When Ni3OsO6 (space group R3) is calculated with r²SCAN+U, the net moment is 0.00 μB/atom.
We ran r²SCAN+rVV10 on CCl6Ho (space group P-1) and found that its density is 3.04 g/cm³ and its energy above competing phases is 14 meV/atom.
When BaCuSSe (space group Cmce) is calculated with HSE, the calculated band gap is 1.64 eV.
We ran r²SCAN on D023 Pd3Tl and found that its energy of formation is -0.25 eV/atom.
When a (01-12)-oriented surface of Al2Si2Sr (space group P-3m1) is calculated with r²SCAN, the surface energy is 0.84 J/m2.
We ran r²SCAN+rVV10 on BeHg3Se4 (space group I-42m) and found that its net moment is 0.00 μB/atom.
When SrC3 (space group Pm) is calculated with r²SCAN+rVV10, the density is 3.29 g/cm³, the energy above competing phases is 10 meV/atom, the cohesive energy is 6.39 eV/atom and the states at Fermi level is 0.27 per eV per atom.
When Bi2O3 (space group R32) is calculated with HSE, the calculated band gap is 3.34 eV. Experiment gives Bi2O3 (phase not stated) a band gap of 2.8 eV (n-type).
When BGa6 (space group Pm-3m) is calculated with r²SCAN, the calculated band gap is 0.00 eV.
We ran r²SCAN on CNNb2 (space group R-3m) and found that its energy of formation is -0.91 eV/atom.
We ran r²SCAN on Ba3Cr2S7 (space group P2_1/m) and found that its energy of formation is -1.53 eV/atom.
We ran GGA-PBEsol on Ti13Mn5Cu6O4 (space group R-3m) (compare: mixture) and found that its volume in PBEsol is 12.08 Å³ per atom, its formation energy in PBEsol is -0.906 eV per atom and its largest moment on an atom in PBEsol is 0.56 μB.
When Ag3AlP2 (space group P2_1) is calculated with r²SCAN+rVV10, the volume is 18.7 Å³/atom.
We ran diffusion Monte Carlo on cohesion (with LDA's fixed nodes) on AlSbF8 (space group C2/c) and found that its cohesive energy by diffusion Monte Carlo is 4.29 eV per atom.
When a (101)-oriented surface of Au4BiCs4In (space group I-4) is calculated with r²SCAN, the surface energy is 0.19 J/m2.
When VSI (space group C2/m) is calculated with HSE, the calculated band gap is 0.98 eV.
We ran r²SCAN+U on BaCr2RuO6 (space group Ama2) and found that its density is 5.12 g/cm³ and its energy above competing phases is 40 meV/atom.
We ran r²SCAN on AsNiPd (space group P4/nmm) and found that its density is 9.44 g/cm³, its energy above competing phases is 26 meV/atom, its cohesive energy is 4.18 eV/atom and its states at Fermi level is 0.77 per eV per atom. In the lab, AsNiPd (majakite) shows a density of 10.5 g/cm³ (calculated from cell, X-ray).
We ran a photovoltaic cell's simulation (drift-diffusion, with HSE06's gap and AMSET on r²SCAN's bands) on Zn2GaAlSb2Se2 (space group P21) (light: sun, lifetime: 1, gap: HSE06, bands: semilocal) and found that its cell efficiency in sunlight is 16.8 %, its open-circuit voltage in sunlight is 1.10 V, its short-circuit current per watt in sunlight is 185 mA/W and its fill factor in sunlight is 83 %.
We ran r²SCAN on Ge4Ni (space group P-1) and found that its energy of formation is -0.05 eV/atom.
We ran r²SCAN+rVV10 on TiP3N6 (space group Pca21) and found that its energy of formation is -0.83 eV/atom.
We ran r²SCAN on HLi3O5W (space group P-1) and found that its energy of formation is -2.09 eV/atom.
We ran r²SCAN on Ge3MoSr3V2 (space group Pmmn) and found that its density is 5.05 g/cm³, its energy above competing phases is 173 meV/atom and its cohesive energy is 3.92 eV/atom.
We ran r²SCAN+U on FeMoO3 (space group C2/m) and found that its energy above competing phases is 24 meV/atom.